Calculated properties

At the the study of doping limits (r2SCAN+rVV10, against HSE06's band edges) level, InGeS3 (P-31m, No. 162) shows an n-type Fermi-level pinning position below the conduction band edge of -0.13 eV.